When an isolated pair of neutral Cd and Hg atoms (lowest electronic state found, head-on collision, by centre-of-mass energy) is calculated with scalar-relativistic r2SCAN (remark: not checked against measurements), the apsis of the collision at 1000 eV is 0.760 angstrom and the apsis of the collision at 3000 eV is 0.558 angstrom.

When the fluorine–iron neutral-atom pair in isolation (lowest-energy state found, zero impact parameter, as a function of c.m. collision energy) is calculated with scalar-relativistic MP2 (remark: not checked against measurements), the apsis of the collision at 1 eV is 1.317 angstrom, the apsis of the collision at 3 eV is 1.267 angstrom, the apsis of the collision at 10 eV is 1.153 angstrom, the apsis of the collision at 30 eV is 0.984 angstrom, the apsis of the collision at 100 eV is 0.754 angstrom and the apsis of the collision at 300 eV is 0.563 angstrom.

We ran scalar-relativistic Hartree-Fock on the Pd + Pd system (two neutral atoms in free space) (lowest-energy state found, zero impact parameter, as a function of c.m. collision energy) (remark: not checked against measurements) and found that its apsis of the collision at 1000 eV is 0.699 angstrom and its apsis of the collision at 3000 eV is 0.502 angstrom.

We ran scalar-relativistic PBE0 on the zinc–arsenic neutral-atom pair in isolation (lowest-energy state found, zero impact parameter, as a function of c.m. collision energy) (remark: not checked against measurements) and found that its apsis of the collision at 1 eV is 1.924 angstrom, its apsis of the collision at 3 eV is 1.748 angstrom, its apsis of the collision at 10 eV is 1.511 angstrom, its apsis of the collision at 30 eV is 1.267 angstrom, its apsis of the collision at 100 eV is 1.006 angstrom and its apsis of the collision at 300 eV is 0.798 angstrom.

When the aluminum–lanthanum neutral-atom pair in isolation (lowest-energy state found, zero impact parameter, as a function of c.m. collision energy) is calculated with scalar-relativistic CCSD(T) (remark: not checked against measurements; a point of its curve is missing), the apsis of the collision at 3000 eV is 0.3713 angstrom.

We ran scalar-relativistic CCSD(T) on an isolated pair of neutral I and Tl atoms (lowest electronic state found, head-on collision, by centre-of-mass energy) (remark: not checked against measurements; lacks spin-orbit coupling, which matters here) and found that its apsis of the collision at 1 eV is 2.120 angstrom, its apsis of the collision at 3 eV is 2.032 angstrom, its apsis of the collision at 10 eV is 1.844 angstrom, its apsis of the collision at 30 eV is 1.601 angstrom and its apsis of the collision at 100 eV is 1.307 angstrom.

When the chlorine–tellurium neutral-atom pair in isolation (lowest-energy state found, zero impact parameter, as a function of c.m. collision energy) is calculated with scalar-relativistic PBE0 (remark: not checked against measurements), the apsis of the collision at 1 eV is 1.837 angstrom, the apsis of the collision at 3 eV is 1.762 angstrom, the apsis of the collision at 10 eV is 1.608 angstrom, the apsis of the collision at 30 eV is 1.399 angstrom, the apsis of the collision at 100 eV is 1.113 angstrom and the apsis of the collision at 300 eV is 0.836 angstrom.

When the neon–chlorine neutral-atom pair in isolation (lowest-energy state found, zero impact parameter, as a function of c.m. collision energy) is calculated with scalar-relativistic r2SCAN (remark: not checked against measurements), the apsis of the collision at 1 eV is 1.958 angstrom, the apsis of the collision at 3 eV is 1.690 angstrom, the apsis of the collision at 10 eV is 1.366 angstrom, the apsis of the collision at 30 eV is 1.051 angstrom, the apsis of the collision at 100 eV is 0.783 angstrom and the apsis of the collision at 300 eV is 0.582 angstrom.